DFT results

Task: estimate the r²SCAN result for Ca on Ga's site next to interstitial F in wurtzite GaN in P63mc (charge -2, Cs symmetry, local vibrational mode: the 7th highest of 8 found about its light atoms, in a phonon gap) (remark: further local modes may be missing).
Answer: share of the mode's kinetic energy (on the defect's F) 0.71, share of the mode's kinetic energy (on an N 2.33 Å from the defect's F, the higher in share of 2 such) 0.04, share of the mode's kinetic energy (on an N 2.33 Å from the defect's F, the lower in share of 2 such) 0.04, share of the mode's kinetic energy (on a nearby N, the higher in share of 2 such) 0.02, share of the mode's kinetic energy (on a nearby N, the lower in share of 2 such) 0.02 and angle of the motion from the c axis (for the defect's F) 90 degrees

Task: estimate the r²SCAN result for the Hᵢ–B_In pair in cubic InP in F4̄3m (charge +1, C3v symmetry, local vibrational mode: the highest of 10, mainly a stretch of P-H).
Answer: share of the mode's kinetic energy (on the defect's H) 0.97, share of the mode's kinetic energy (on a P 1.42 Å from the defect's H) 0.03 and angle of the motion from a ⟨111⟩ direction (for the defect's H) 0 degrees